{"formula": "low-density amorphous InGaZnO4 (4.75 g/cm³) with an O vacancy", "case": "mean over samples", "xc": "DD-PBE0", "remark": "a learned potential made the glass; not checked against measurements", "(+2/0) charge transition level below the conduction band minimum, between the most stable site of each charge state [eV]": 0.78}